DFT results

AgCuV10 (C2/m) | HSE12 (remark: doubtful: the cell and its end members may not have kept one structure) | mixing energy relative to V5Ag and V5Cu in the Cmmm structure 5.836 meV per atom